Calculated properties

Mo6PtNi (P4/mmm, tetragonal), neutral V(Ni), 32-atom cell, from the pure elements / DFT (PBEsol) / formation enthalpy: 3.12 eV
Li5NbO5 (C2/c, monoclinic), neutral Nb(Li) (site 1 of 3), 44-atom cell, from the pure elements / hybrid DFT (HSE06) / formation enthalpy: 3.57 eV
Cd2HgS2Se(010) slab (Imm2, orthorhombic), 6.3 Å film / PET-MAD-S 1.6 (machine-learned potential) / surface energy: 0.39 J/m²
Ba2Ir4CuSb3 (P-4m2) / DFT (PBEsol) / volume per atom: 21.4 Å3/atom
Ta3WMo2, (100)-oriented film, about 9 Å thick (on the ordered crystal's own axes), with Cr for the outermost Mo / DFT (r2SCAN) / work function: 4.71 eV
Na2AgTl3S6 (C2/m) / hybrid DFT (HSE06) / hole effective mass (harmonic mean over directions): 0.472 mₑ / Γ-point frequency of the computational cell's topmost phonon branch: 267.7 cm-1
Y2RuFeSi2 (P-4m2, tetragonal), Ga(Si), 1 in 8 / hybrid DFT (HSE06) / energy of substitution: 0.96 eV
LuCuSi (P63/mmc), Y substituting for Lu, 1 in 8 / DFT (r2SCAN) / energy of substitution: -0.12 eV